[HSE06 on r2SCAN geometries] amorphous indium gallium oxide with an atomic In:Ga ratio of 1:2, O atom (bonded to 1 In and 3 Ga at 1.88 to 2.33 Å), pristine, quenched model 3 (remark: such values missed their lab check; a learned potential made the glass): ¹⁷O quadrupolar coupling constant C_Q = 2.04 MHz
[r²SCAN] amorphous gallium zinc oxide with an atomic Ga:Zn ratio of 5:1, O atom (bonded to 3 Ga at 1.83 to 1.95 Å) (the 2nd highest in coupling of 3 such), pristine, quenched model 4 (remark: such values missed their lab check; a learned potential made the glass): ¹⁷O quadrupolar coupling constant C_Q = 5.26 MHz, quadrupolar asymmetry parameter η_Q = 0.24
[LAK on r2SCAN geometries] amorphous gallium zinc oxide with an atomic Ga:Zn ratio of 2:1, O atom (bonded to 2 Ga and 1 Zn; 3.11 Å from the defect) at an O vacancy with one H 4.1 Å away (charge -1; as H on metal; the missing O was bonded to 2 Ga and 1 Zn; the metals nearest to the vacant site are Zn at 1.3 Å, Ga at 1.4 Å, Ga at 2.5 Å, Ga at 3.3 Å and Ga at 3.7 Å) (remark: such values missed their lab check; a learned potential made the glass; metals trap two of the electrons; includes a lasting rearrangement of the glass): ¹⁷O quadrupolar coupling constant C_Q = 5.10 MHz
[LAK on r2SCAN geometries] amorphous indium zinc oxide with an atomic In:Zn ratio of 1:5, O atom (bonded to 4 Zn; 3.12 Å from the defect) at an O vacancy (charge +2; the missing O was bonded to 4 Zn; nearest metals Zn at 2.2 Å, Zn at 2.2 Å, Zn at 2.3 Å, Zn at 2.6 Å and In at 2.9 Å) (remark: such values missed their lab check; a learned potential made the glass): ¹⁷O quadrupolar coupling constant C_Q = 1.83 MHz
[r²SCAN] amorphous In-Ga-Zn oxide (In:Ga:Zn = 3:1:1), O atom (bonded to 3 In at 2.02 to 2.11 Å), defect-free, quenched sample 7 (remark: such values missed their lab check; a learned potential made the glass): ¹⁷O quadrupolar coupling constant C_Q = 5.02 MHz, quadrupolar asymmetry parameter η_Q = 0.76
[r²SCAN] amorphous 1:4:1 indium-gallium-zinc oxide, O atom (bonded to 3 Ga at 1.84 to 1.90 Å), pristine, quenched model 8 (remark: such values missed their lab check; a learned potential made the glass): ¹⁷O quadrupolar coupling constant C_Q = 6.25 MHz, quadrupolar asymmetry parameter η_Q = 0.17
[HSE06 on r2SCAN geometries] amorphous In-Ga oxide (In:Ga = 1:1), O atom (bonded to 2 In and 1 Ga at 1.83 to 2.22 Å), defect-free, quenched sample 5 (remark: such values missed their lab check; a learned potential made the glass): ¹⁷O quadrupolar coupling constant C_Q = 5.61 MHz
[r²SCAN] amorphous Ga2O3, O atom (bonded to 3 Ga at 1.85 to 1.95 Å) (the 2nd highest in coupling of 4 such), defect-free, quenched sample 7 (remark: such values missed their lab check; a learned potential made the glass): ¹⁷O quadrupolar coupling constant C_Q = 5.51 MHz, quadrupolar asymmetry parameter η_Q = 0.38
[HSE06 on r2SCAN geometries] amorphous In-Zn oxide (In:Zn = 1:2), O atom (bonded to 2 In and 2 Zn; 2.42 Å from the defect) at interstitial H (charge -1; as H on metal; nearest metals Zn at 1.7 Å, Zn at 1.8 Å, In at 2.9 Å, Zn at 3.0 Å and Zn at 3.2 Å) (remark: such values missed their lab check; a learned potential made the glass; usually not the lowest form at this charge): ¹⁷O quadrupolar coupling constant C_Q = 1.57 MHz
[r²SCAN] glassy InGaZnO4, O atom (bonded to 1 In, 2 Ga and 1 Zn; to 2 Ga and 1 Zn without the defect; 2.47 Å from the defect) at an O vacancy with one H 2.2 Å away (charge -1; as H on metal; the missing O was bonded to 1 Ga and 2 Zn; the metals nearest to the vacant site are Zn at 1.6 Å, Ga at 1.7 Å, Zn at 1.7 Å, Zn at 2.7 Å and Zn at 3.3 Å) (remark: such values missed their lab check; a learned potential made the glass; it may ionize in a larger cell; metals trap two of the electrons, and in HSE06 such forms are almost never as stable as charge +1): ¹⁷O quadrupolar coupling constant C_Q = 4.38 MHz, quadrupolar asymmetry parameter η_Q = 0.58
[HSE06 on r2SCAN geometries] amorphous 1:2:1 indium-gallium-zinc oxide, O atom (bonded to 2 Ga and 1 Zn; 2.66 Å from the defect) at an O vacancy holding two H (charge +2; as one H on metal and a hydroxyl; the missing O was bonded to 2 In, 1 Ga and 1 Zn; nearest metals Zn at 2.0 Å, In at 2.2 Å, In at 2.3 Å, Ga at 2.5 Å and In at 3.4 Å) (remark: such values missed their lab check; a learned potential made the glass): ¹⁷O quadrupolar coupling constant C_Q = 4.81 MHz
[LAK on r2SCAN geometries] amorphous 1:3:6 indium-gallium-zinc oxide, O atom (bonded to 1 In and 3 Zn; 2.84 Å from the defect) at an O vacancy (charge +2; the missing O was bonded to 1 In and 3 Zn; nearest metals Zn at 2.0 Å, Zn at 2.0 Å, In at 2.4 Å, Zn at 2.5 Å and Zn at 2.9 Å) (remark: such values missed their lab check; a learned potential made the glass): ¹⁷O quadrupolar coupling constant C_Q = -3.13 MHz
[r²SCAN] amorphous 2:3:1 indium-gallium-zinc oxide, O atom (bonded to 1 In, 2 Ga and 1 Zn; 3.31 Å from the defect) at an O vacancy (charge +2; the missing O was bonded to 1 In, 1 Ga and 1 Zn; nearest metals Zn at 1.7 Å, Ga at 1.9 Å, In at 2.3 Å, Ga at 3.5 Å and Ga at 3.8 Å) (remark: such values missed their lab check; a learned potential made the glass): ¹⁷O quadrupolar coupling constant C_Q = 2.42 MHz, quadrupolar asymmetry parameter η_Q = 0.55
[r²SCAN] amorphous gallium zinc oxide with an atomic Ga:Zn ratio of 1:5, O atom (bonded to 1 Ga and 3 Zn; to 3 Zn without the defect; 2.90 Å from the defect) at interstitial H (charge -1; as H on metal; nearest metals Zn at 1.7 Å, Zn at 1.8 Å, Zn at 2.9 Å, Zn at 3.0 Å and Ga at 3.1 Å) (remark: such values missed their lab check; a learned potential made the glass; usually not the lowest form at this charge): ¹⁷O quadrupolar coupling constant C_Q = -1.69 MHz, quadrupolar asymmetry parameter η_Q = 0.57
[LAK on r2SCAN geometries] amorphous gallium zinc oxide with an atomic Ga:Zn ratio of 1:1, O atom (bonded to 2 Ga and 1 Zn; 3.23 Å from the defect) at interstitial H (charge +1; as a hydroxyl; nearest metals Ga at 2.4 Å, Zn at 2.6 Å, Ga at 2.7 Å, Zn at 2.9 Å and Ga at 3.1 Å) (remark: such values missed their lab check; a learned potential made the glass): ¹⁷O quadrupolar coupling constant C_Q = 4.50 MHz
[HSE06 on r2SCAN geometries] amorphous gallium zinc oxide with an atomic Ga:Zn ratio of 1:2, O atom (bonded to 1 Ga and 3 Zn; 3.09 Å from the defect) at an O vacancy (charge 0; the missing O was bonded to 2 Ga and 1 Zn; nearest metals Zn at 1.5 Å, Ga at 1.9 Å, Ga at 2.4 Å, Ga at 2.9 Å and Zn at 3.2 Å) (remark: such values missed their lab check; a learned potential made the glass; includes a lasting rearrangement of the glass): ¹⁷O quadrupolar coupling constant C_Q = -2.47 MHz